DFT results

Crystal & Case & Method & pre-kick mean H-Cu bond length to the surface [Å] & pre-recoil Bader charge Q_B of the H that receives the kick [e] & Average net atomic charge (Bader) per Cu atom bonded to it before the recoil is applied [e] \\
\hline
clean Cu(111) surface after addition of 27.3 H/nm² & recoil ejection of H from the surface, kick along the outward normal to the H atom, which has 3 H-Cu bonds to the surface and is outermost, 0.66 nm² cell at 0 K & r2SCAN meta-GGA & 1.69 & -0.24 & 0.33 \\